{"compound": "V6GeAs", "space_group": "Pm-3", "method": "r²SCAN", "ε_2 at 0.5 eV excluding the intraband (Drude) term": 64, "ε_2 at 0.75 eV excluding the intraband (Drude) term": 46, "ε_2 at 1 eV excluding the intraband (Drude) term": 39, "ε_2 at 1.25 eV excluding the intraband (Drude) term": 45, "ε_2 at 1.5 eV excluding the intraband (Drude) term": 39, "ε_2 at 2 eV excluding the intraband (Drude) term": 35}
{"compound": "HfFeCoSi2", "space_group": "I-4m2", "method": "r²SCAN", "ε_2 at 3 eV excluding the intraband (Drude) term": 12, "ε_2 at 5 eV excluding the intraband (Drude) term": 8.4}
{"compound": "Nb2Co2Ga", "space_group": "Immm", "method": "r²SCAN", "ε_2 at 0.5 eV excluding the intraband (Drude) term": 68, "ε_2 at 0.75 eV excluding the intraband (Drude) term": 50, "ε_2 at 1 eV excluding the intraband (Drude) term": 47, "ε_2 at 1.25 eV excluding the intraband (Drude) term": 38, "ε_2 at 1.5 eV excluding the intraband (Drude) term": 27, "ε_2 at 2 eV excluding the intraband (Drude) term": 24}
{"compound": "monoclinic Y6BSe3S2", "space_group": "C2/m", "method": "r²SCAN", "ε_2 at 3 eV excluding the intraband (Drude) term": 3.8, "ε_2 at 5 eV excluding the intraband (Drude) term": 6.4}
{"compound": "orthorhombic Y2Zn3Si", "space_group": "Pmc21", "method": "r²SCAN", "ε_2 at 0.5 eV excluding the intraband (Drude) term": 38, "ε_2 at 0.75 eV excluding the intraband (Drude) term": 48, "ε_2 at 1 eV excluding the intraband (Drude) term": 30, "ε_2 at 1.25 eV excluding the intraband (Drude) term": 36, "ε_2 at 1.5 eV excluding the intraband (Drude) term": 28, "ε_2 at 2 eV excluding the intraband (Drude) term": 20}
{"compound": "Ca3Ir3Zn", "space_group": "Cmcm", "method": "r²SCAN", "ε_2 at 3 eV excluding the intraband (Drude) term": 11, "ε_2 at 5 eV excluding the intraband (Drude) term": 5.7}
{"compound": "orthorhombic W2NiIr", "space_group": "Pmm2", "method": "r²SCAN", "ε_2 at 0.5 eV excluding the intraband (Drude) term": 63, "ε_2 at 0.75 eV excluding the intraband (Drude) term": 59, "ε_2 at 1 eV excluding the intraband (Drude) term": 44, "ε_2 at 1.25 eV excluding the intraband (Drude) term": 36, "ε_2 at 1.5 eV excluding the intraband (Drude) term": 25, "ε_2 at 2 eV excluding the intraband (Drude) term": 22}
{"compound": "BaMg2Pd3", "space_group": "P6/mmm", "method": "r²SCAN", "ε_2 at 0.5 eV excluding the intraband (Drude) term": 48, "ε_2 at 0.75 eV excluding the intraband (Drude) term": 27, "ε_2 at 1 eV excluding the intraband (Drude) term": 16, "ε_2 at 1.25 eV excluding the intraband (Drude) term": 20, "ε_2 at 1.5 eV excluding the intraband (Drude) term": 22, "ε_2 at 2 eV excluding the intraband (Drude) term": 14}
{"compound": "hexagonal Mn3Fe3Ge2", "space_group": "P-6m2", "method": "r²SCAN", "ε_2 at 3 eV excluding the intraband (Drude) term": 14, "ε_2 at 5 eV excluding the intraband (Drude) term": 9.0}
{"compound": "tetragonal Hf3ZnAl2", "space_group": "P4/mmm", "method": "r²SCAN", "ε_2 at 0.5 eV excluding the intraband (Drude) term": 57, "ε_2 at 0.75 eV excluding the intraband (Drude) term": 36, "ε_2 at 1 eV excluding the intraband (Drude) term": 33, "ε_2 at 1.25 eV excluding the intraband (Drude) term": 27, "ε_2 at 1.5 eV excluding the intraband (Drude) term": 19, "ε_2 at 2 eV excluding the intraband (Drude) term": 16}
{"compound": "orthorhombic Mg3Au5", "space_group": "Cmmm", "method": "r²SCAN", "ε_2 at 0.5 eV excluding the intraband (Drude) term": 76, "ε_2 at 0.75 eV excluding the intraband (Drude) term": 62, "ε_2 at 1 eV excluding the intraband (Drude) term": 41, "ε_2 at 1.25 eV excluding the intraband (Drude) term": 28, "ε_2 at 1.5 eV excluding the intraband (Drude) term": 25, "ε_2 at 2 eV excluding the intraband (Drude) term": 14}
{"compound": "Mg6PtCu5", "space_group": "Cmmm", "method": "r²SCAN", "ε_2 at 3 eV excluding the intraband (Drude) term": 5.4, "ε_2 at 5 eV excluding the intraband (Drude) term": 4.1}
{"compound": "Hf2Ru5B4", "space_group": "Pbam", "method": "r²SCAN", "ε_2 at 3 eV excluding the intraband (Drude) term": 23, "ε_2 at 5 eV excluding the intraband (Drude) term": 14}
{"compound": "rhombohedral Sc2MgRh4Ga", "space_group": "R-3m", "method": "r²SCAN", "ε_2 at 3 eV excluding the intraband (Drude) term": 9.4, "ε_2 at 5 eV excluding the intraband (Drude) term": 12}
{"compound": "tetragonal Sc2IrPt3Sn4", "space_group": "P-4m2", "method": "r²SCAN", "ε_2 at 0.5 eV excluding the intraband (Drude) term": 32, "ε_2 at 0.75 eV excluding the intraband (Drude) term": 29, "ε_2 at 1 eV excluding the intraband (Drude) term": 26, "ε_2 at 1.25 eV excluding the intraband (Drude) term": 24, "ε_2 at 1.5 eV excluding the intraband (Drude) term": 28, "ε_2 at 2 eV excluding the intraband (Drude) term": 23}
{"compound": "HfAu4Zn3", "space_group": "P4/mmm", "method": "r²SCAN", "ε_2 at 3 eV excluding the intraband (Drude) term": 13, "ε_2 at 5 eV excluding the intraband (Drude) term": 6.7}